First-principles data

At the RPBE on r2SCAN geometries level, Ca dissolved in titanium diboride (P6/mmm, no. 191) (rich limits set by the pure elements or spontaneous vacancies, ignoring other compounds) (remark: the same calculation in r2SCAN missed its lab check; may not be converged with the cell's size; this route is in doubt) shows an equilibrium activation energy Q for diffusion via Ti vacancies in the Ti-rich limit, measured from its lowest-energy site of 10.73 eV and an equilibrium activation energy for diffusion by the Ti vacancy mechanism, relative to its most stable site (B-rich limit) of 7.62 eV.

According to PBEsol on r2SCAN geometries, Na dissolved in titanium carbide (Fm-3m, no. 225) (rich limits set by the pure elements or spontaneous vacancies, ignoring other compounds) (remark: the same calculation in r2SCAN missed its lab check; this route is in doubt) has an equilibrium activation energy Q for diffusion via Ti vacancies in the Ti-rich limit, measured from its lowest-energy site of 7.09 eV and an equilibrium activation energy for diffusion by the Ti vacancy mechanism, relative to its most stable site (C-rich limit) of 6.42 eV.